First-principles data

We ran hybrid DFT (HSE06) on a-HfO2/a-SiO2 interface with a nearby oxygen vacancy (5.5 Å into the amorphous HfO2 from interface 1, total charge +1, reaction: H in the O vacancy → the vacancy + H on a nearby anion) (remark: one path at one site in one model; not checked against measurements) and found that its activation energy of the forward reaction is 2.84 eV.
When regular aluminum-oxygen bond near the interface of amorphous Al2O3 on amorphous InGaZn4O7 (1.3 Å into the amorphous Al2O3 from interface 2, total charge 0, reaction: among the atoms of Al-O + HF, a step that breaks Ga-O, In-O, Zn-F, Zn-O, O-Al, O-H, Al-O and Al-O and forms In-O, Zn-O, O-Al, O-H, O-Al, Al-O, Al-F and Al-F) is calculated with RPBE (remark: one path at one site in one model; a more direct path may be much lower; more than one step, with one saddle converged; not checked against measurements), the activation energy of the forward reaction is 1.53 eV and the reverse activation energy is 1.45 eV.
When a threefold-coordinated Si atom with one dangling bond and three O neighbours, near the interface between SiO2 and Si0.75Ge0.25(001) strained to the Si lattice (3.6 Å into the amorphous SiO2 from interface 2, total charge 0, reaction: Si• + HF → Si-F + H) is calculated with HISS (remark: one path at one site in one model; the released atom ends up bonded, not free; not checked against measurements), the activation energy of the forward reaction is 1.21 eV.
We ran HISS on regular O atom near the a-HfO2/a-In2O3 interface (0.3 Å into the amorphous In2O3 from interface 2, total charge +1, reaction: O-H → H on another O, sought towards the channel's middle) (remark: one path at one site in one model; not checked against measurements) and found that its activation energy of the forward reaction is 0.51 eV, its reverse activation energy is 0.70 eV and its reaction energy is -0.19 eV.
We ran HISS on regular hafnium-oxygen bond near the interface of amorphous HfO2 on amorphous In3GaZn2O8 (1.7 Å into the amorphous HfO2 from interface 1, total charge 0, reaction: among the atoms of Hf-O + H2, a step that breaks Zn-O and H-H and forms In-H, Zn-O and O-H) (remark: one path at one site in one model; a more direct path may be much lower; not checked against measurements) and found that its activation energy of the forward reaction is 0.44 eV and its reverse activation energy is 0.67 eV.
When an S vacancy near the interface of amorphous SiO2 on monolayer MoS2 (1.5 Å into the monolayer MoS2 from interface 1, total charge +2, reaction: H in the S vacancy + H on a nearby anion → the vacancy + H2) is calculated with HSE06+D3(BJ) (remark: one path at one site in one model; the H2 is bound to the site; not checked against measurements), the activation energy of the forward reaction is 0.26 eV, the reverse activation energy is 0.07 eV and the reaction energy is 0.19 eV.
When an interfacial Ge dangling bond (Si₂Ge back-bonds) at SiO2 on unstrained Si0.25Ge0.75(001) (1.4 Å into the Si0.25Ge0.75 from interface 1, total charge 0, reaction: Ge• + H2 → Ge-H + H) is calculated with LC-ωPBE (remark: one path at one site in one model; the released atom ends up bonded, not free; the same calculation in HSE06 missed its lab check), the activation energy of the forward reaction is 1.29 eV.
When Si• with Ge, O and Si back bonds near the interface of HfO2/SiO2 on Si0.75Ge0.25(001) coherently strained to Si (0.6 Å into the Si0.75Ge0.25 from interface 1, the upper (001) face of Si0.75Ge0.25 against SiO2, total charge 0, reaction: Si-H + NH3 → Si-NH2 + H2) is calculated with RPBE (remark: one path at one site in one model; an end point may not be fully relaxed; not checked against measurements), the activation energy of the forward reaction is 3.75 eV.
We ran hybrid DFT (HSE06) on a near-interface Si dangling bond with two O and one Si back-bonds at SiO2 on Si(110) (1.4 Å into the amorphous SiO2 from interface 1, total charge 0, reaction: Si-H → bare Si + H in a nearby bond) (remark: one path at one site in one model; the bonds that change differ from those named; a lower spin state wasn't relaxed; this method missed its lab check) and found that its activation energy of the forward reaction is 3.23 eV and its reverse activation energy is 0.81 eV.
When an In dangling bond (backed by two P and one O) near the interface of Al2O3 on In-terminated InP(001) (0.5 Å into the InP from interface 1, the upper cation-terminated (001) face of InP against Al2O3, total charge 0, reaction: In• + H2 → In-H + H) is calculated with hybrid DFT (HSE06) (remark: one path at one site in one model; the released atom ends up bonded, not free; not checked against measurements), the activation energy of the forward reaction is 1.19 eV.
We ran hybrid DFT (HSE06) on regular gallium-oxygen bond near the interface of amorphous HfO2 on amorphous InGaZn4O7 (2.1 Å into the amorphous InGaZn4O7 from interface 1, total charge 0, reaction: Ga-O + H2 → Ga-H + H-O) (remark: one path at one site in one model; not checked against measurements) and found that its activation energy of the forward reaction is 0.28 eV.
We ran DFT (r2SCAN) on a threefold-coordinated C atom (Si_3≡C•) near the interface of SiO2 on polar 4H-SiC faces (0.8 Å into the 4H-SiC from interface 2, the C face, (000-1), of 4H-SiC against SiO2, total charge 0, reaction: among the atoms of C• + HCl, a step that breaks Cl-H and forms Si-Cl and O-H) (remark: one path at one site in one model; a more direct path may be much lower; not checked against measurements) and found that its activation energy of the forward reaction is 1.61 eV and its reverse activation energy is 0.31 eV.
When regular zinc-oxygen bond near the interface of amorphous HfO2 on amorphous InGa3Zn2O8 (0.3 Å into the amorphous HfO2 from interface 1, total charge 0, reaction: Zn-O + H2O → Zn-OH + H-O) is calculated with RPBE (remark: one path at one site in one model; not checked against measurements), the activation energy of the forward reaction is 1.04 eV, the reverse activation energy is 0.86 eV and the reaction energy is 0.18 eV.
We ran HISS on near-interface trivalent germanium (two Ge back bonds, one O back bond), GeO2 on Ge(001) (0.9 Å into the Ge from interface 1, total charge 0, reaction: Ge-H + H′2 → Ge-H′ + HH′) (remark: one path at one site in one model; an end point may not be fully relaxed; more than one step, with one saddle converged; not checked against measurements) and found that its activation energy of the forward reaction is 2.85 eV and its reverse activation energy is 3.00 eV.
When regular silicon-oxygen bond near the interface of amorphous SiO2 on amorphous InGaZnO4 (0.4 Å into the amorphous InGaZnO4 from interface 1, total charge 0, reaction: Si-O + H2 → Si-H + H-O) is calculated with r2SCAN+rVV10 (remark: one path at one site in one model; not checked against measurements), the activation energy of the forward reaction is 1.74 eV, the reverse activation energy is 1.82 eV and the reaction energy is -0.08 eV.
We ran r2SCAN+rVV10 on a silicon dangling bond back-bonded to three silicon atoms near the interface of Al2O3 with Si(001) (0.5 Å into the Si from interface 2, the lower (001) face of Si against Al2O3, total charge 0, reaction: Si• + HF → Si-F + H) (remark: one path at one site in one model; the released atom ends up bonded, not free; an end point may not be fully relaxed; more than one step, with one saddle converged; not checked against measurements) and found that its activation energy of the forward reaction is 0.27 eV.
We ran HSE06+D3(BJ) on an O vacancy near the interface of amorphous HfO2 on monolayer WS2 (1.1 Å into the amorphous HfO2 from interface 1, total charge +2, reaction: H in the O vacancy + H on a nearby anion → the vacancy + H2) (remark: one path at one site in one model; may include a change elsewhere in the stack; the reactants have a lower arrangement; not checked against measurements) and found that its activation energy of the forward reaction is 1.18 eV and its reaction energy is -0.06 eV.
We ran LC-ωPBE on threefold-coordinated Si atom bonded to two N and one O, close to the Si4O5N2/Si(001) interface (1.9 Å into the amorphous Si4O5N2 from interface 1, total charge 0, reaction: Si• + HF → Si-F + H) (remark: one path at one site in one model; the bonds that change differ from those named; the released atom ends up bonded, not free; may include a change elsewhere in the stack; not checked against measurements) and found that its activation energy of the forward reaction is 1.05 eV.
We ran HISS on a gallium dangling bond back-bonded to three nitrogen atoms near the interface of SiO2 on polar GaN faces (0.7 Å into the GaN from interface 1, the Ga face, (0001), of GaN against SiO2, total charge 0, reaction: Ga-H + HF → Ga-F + H2) (remark: one path at one site in one model; the H2 is bound to the site; an end point may not be fully relaxed; more than one step, with one saddle converged; not checked against measurements) and found that its activation energy of the forward reaction is 0.30 eV.
We ran hybrid DFT (HSE06) on an AsGaIn≡As• centre near the interface of Al2O3 on As-terminated In0.5Ga0.5As(001) (1.4 Å into the In0.5Ga0.5As from interface 2, the lower As-terminated (001) face of In0.5Ga0.5As against Al2O3, total charge 0, reaction: among the atoms of As• + HCl, a step that breaks As-H and forms As-H) (remark: one path at one site in one model; a more direct path may be much lower; the dangling bond's spin starts on another atom; not checked against measurements) and found that its activation energy of the forward reaction is 1.53 eV and its reverse activation energy is 1.59 eV.
When an As DB (neighbors: 2 Ga, 1 Al) near the Al2O3/GaAs(001) interface (As-terminated GaAs) (1.0 Å into the GaAs from interface 2, the lower As-terminated (001) face of GaAs against Al2O3, total charge +1, reaction: As-H + H on an anion → bare As + H2) is calculated with hybrid DFT (HSE06) (remark: one path at one site in one model; the bonds that change differ from those named; an end point may not be fully relaxed; more than one step, with one saddle converged; the path dips below its start; the reactants have a lower arrangement; not checked against measurements), the activation energy of the forward reaction is 0.36 eV.
When regular gallium-oxygen bond near the interface of amorphous Al2O3 on amorphous In3GaZn2O8 (0.4 Å into the amorphous Al2O3 from interface 1, total charge 0, reaction: Ga-O + NH3 → Ga-NH2 + H-O) is calculated with RPBE (remark: one path at one site in one model; a doubtful saddle; no saddle lies above both ends; not checked against measurements), the activation energy of the forward reaction is 1.54 eV.
When an N dangling bond bonded to two Si and one Ga, close to the interface of Si3N4 on polar GaN faces (1.1 Å into the amorphous Si3N4 from interface 1, the Ga face, (0001), of GaN against Si3N4, total charge 0, reaction: N• + H2 → N-H + H) is calculated with hybrid DFT (HSE06) (remark: one path at one site in one model; the released atom ends up bonded, not free; an end point may not be fully relaxed; more than one step, with one saddle converged; not checked against measurements), the activation energy of the forward reaction is 0.19 eV.
We ran hybrid DFT (HSE06) on a Si dangling bond (backed by three Si) near the interface of HfO2/SiO2 on Si(001) (0.6 Å into the Si from interface 4, the lower (001) face of Si against SiO2, total charge 0, reaction: Si• + H2 → Si-H + H) (remark: one path at one site in one model; the released atom ends up bonded, not free; an end point may not be fully relaxed; more than one step, with one saddle converged; this method missed its lab check) and found that its activation energy of the forward reaction is 1.03 eV.